First-principles data

Q: What does r2SCAN with HSE06 band edges give for a substitutional samarium impurity at the magnesium site in orthorhombic Nb$_2$Mg$_3$O$_8$ (#64) (atomic position 8e: 0.25, 0.13, 0.25) (remark: further charges may be stable; 4f levels left out)?
A: The ε(0/+) − E$_v$ is 4.82 eV and the E$_c$ − ε(0/+) is 1.30 eV.

Q: What does r2SCAN with HSE06 band edges give for interstitial hydrogen in rhombohedral In$_2$C$_3$N$_6$ (#167)?
A: The ε(−/+) − E$_v$ is 2.43 eV and the E$_c$ − ε(−/+) is 0.94 eV.